Q: What does HSE06 on r2SCAN geometries give for an O atom (bonded to 1 Ga and 2 Zn; 1.84 Å from the defect) at interstitial H (charge -1; as a hydroxyl; nearest metals Zn at 2.4 Å, Zn at 2.5 Å, Zn at 2.5 Å, Zn at 2.6 Å and Ga at 2.8 Å) in a-Ga-Zn-O (cation ratio Ga:Zn = 1:5) (remark: such values missed their lab check; a learned potential made the glass; metals trap two of the electrons, and in HSE06 such forms are almost never as stable as charge +1; includes a lasting rearrangement of the glass)?
A: The ¹⁷O quadrupole coupling constant (C_Q) is 5.05 MHz.